When Sc₂Ti₂O₇ in C2/m, monoclinic is calculated with PBEsol, the Voigt–Reuss–Hill shear modulus is 48.89 GPa, the Hill-averaged Young's modulus is 131.6 GPa, the highest phonon frequency at q = 0 for the cell used in the calculation is 873.5 cm⁻¹, the Poisson's ratio (Voigt–Reuss–Hill average) is 0.346, the polycrystalline longitudinal elastic wave velocity vl is 7.737 km/s and the vt (polycrystal) is 3.755 km/s.
We ran PET-OMat-S (machine-learned potential) on TiNiCoAl in F4̄3m, cubic and found that its Voigt–Reuss–Hill shear modulus is 59.74 GPa, its Hill-averaged Young's modulus is 159.9 GPa, its C11 is 200.7 GPa, its C12 is 147.3 GPa, its C44 is 101.6 GPa and its Poisson's ratio (Voigt–Reuss–Hill average) is 0.339.
We ran PET-OMAD-S (machine-learned potential) on BaMgSi in Pnma and found that its Voigt–Reuss–Hill shear modulus is 23.87 GPa, its Hill-averaged Young's modulus is 58.58 GPa, its Poisson's ratio (Voigt–Reuss–Hill average) is 0.227, its polycrystalline longitudinal elastic wave velocity vl is 4.148 km/s, its vt (polycrystal) is 2.465 km/s and its Debye temperature from elastic constants is 271.8 K.
When GaAlIn₂Sb₄ in Cm, monoclinic is calculated with SevenNet-0 (machine-learned potential), the Voigt–Reuss–Hill shear modulus is 13.38 GPa, the Hill-averaged Young's modulus is 36.08 GPa, the Poisson's ratio (Voigt–Reuss–Hill average) is 0.348, the hardness (Vickers, empirical estimate) is 2.020 GPa, the polycrystalline longitudinal elastic wave velocity vl is 3.367 km/s and the vt (polycrystal) is 1.624 km/s.
When CsGeAs in P3m1, trigonal is calculated with PBEsol, the Voigt–Reuss–Hill shear modulus is 18.45 GPa, the Hill-averaged Young's modulus is 46.61 GPa, the C11 is 62.74 GPa, the C12 is 18.89 GPa and the C13 is 21.02 GPa.
When ScInCO in R3̄m, rhombohedral is calculated with SevenNet-0 (machine-learned potential), the Voigt–Reuss–Hill shear modulus is 41.24 GPa, the Hill-averaged Young's modulus is 109.9 GPa, the C11 is 201.7 GPa, the C12 is 69.18 GPa, the C13 is 68.20 GPa and the C33 is 171.6 GPa.
We ran PBEsol on Zn₂InNO₂ in Cmc2₁, orthorhombic and found that its Voigt–Reuss–Hill shear modulus is 42.64 GPa, its Hill-averaged Young's modulus is 115.8 GPa, its Poisson's ratio (Voigt–Reuss–Hill average) is 0.358, its polycrystalline longitudinal elastic wave velocity vl is 5.571 km/s and its vt (polycrystal) is 2.619 km/s.
When YSc₂In₃N₆ in P3̄m1, trigonal is calculated with PET-OMat-S (machine-learned potential), the Voigt–Reuss–Hill shear modulus is 101.7 GPa, the Hill-averaged Young's modulus is 253.0 GPa, the C11 is 319.3 GPa, the C12 is 98.36 GPa, the C13 is 81.08 GPa and the C33 is 321.7 GPa.
When Co₅Ga in Cmmm, orthorhombic is calculated with MACE-MPA-0 (machine-learned potential), the Voigt–Reuss–Hill shear modulus is 79.22 GPa, the Hill-averaged Young's modulus is 206.8 GPa, the Poisson's ratio (Voigt–Reuss–Hill average) is 0.305, the polycrystalline longitudinal elastic wave velocity vl is 5.657 km/s, the vt (polycrystal) is 2.994 km/s and the Debye temperature from elastic constants is 442.6 K.
When ordered Sn₀.₁₂₅Si₀.₈₇₅C in F4̄3m, cubic is calculated with vdW-DF2, the Voigt–Reuss–Hill shear modulus is 161.5 GPa, the Hill-averaged Young's modulus is 370.1 GPa, the C11 is 334.3 GPa, the C12 is 94.11 GPa and the C44 is 196.9 GPa.
When ZrGaCd₂ in I4/mmm, tetragonal is calculated with PET-OMAD-S (machine-learned potential), the Voigt–Reuss–Hill shear modulus is 17.71 GPa, the Hill-averaged Young's modulus is 49.77 GPa, the C11 is 114.4 GPa, the C12 is 113.3 GPa, the C13 is 61.03 GPa and the C33 is 105.3 GPa.
We ran PBEsol on AuIrO2 in P63/mmc and found that its Voigt–Reuss–Hill shear modulus is 44.34 GPa, its Hill-averaged Young's modulus is 123.8 GPa, its C11 is 261.5 GPa, its C12 is 139.4 GPa and its C13 is 171.6 GPa.
We ran PBEsol on InB₃N₄ in P4̄3m, cubic and found that its Voigt–Reuss–Hill shear modulus is 151.0 GPa, its Hill-averaged Young's modulus is 383.5 GPa, its highest phonon frequency at q = 0 for the cell used in the calculation is 991.7 cm⁻¹, its enthalpy of mixing ΔH_mix from the F4̄3m end members BN and InN is 700.7 meV per atom, its Poisson's ratio (Voigt–Reuss–Hill average) is 0.270 and its hardness (Vickers, empirical estimate) is 22.80 GPa.
We ran MACE-MPA-0 (machine-learned potential) on TaCu₃ in P6̄m2, hexagonal and found that its Voigt–Reuss–Hill shear modulus is 20.02 GPa, its Hill-averaged Young's modulus is 56.80 GPa, its C11 is 147.6 GPa, its C12 is 137.0 GPa, its C13 is 68.19 GPa and its C33 is 202.9 GPa.
We ran MACE-MPA-0 (machine-learned potential) on Al₅P₃AsSb in R3m, rhombohedral and found that its Voigt–Reuss–Hill shear modulus is 36.00 GPa, its Hill-averaged Young's modulus is 94.25 GPa, its C11 is 136.9 GPa, its C12 is 57.09 GPa, its C13 is 51.36 GPa and its C33 is 147.0 GPa.
We ran PBEsol on CdHg₄STe₄ in Imm2, orthorhombic and found that its Voigt–Reuss–Hill shear modulus is 13.99 GPa, its Hill-averaged Young's modulus is 38.01 GPa, its Poisson's ratio (Voigt–Reuss–Hill average) is 0.359, its polycrystalline longitudinal elastic wave velocity vl is 2.914 km/s, its vt (polycrystal) is 1.368 km/s and its Debye temperature from elastic constants is 143.9 K.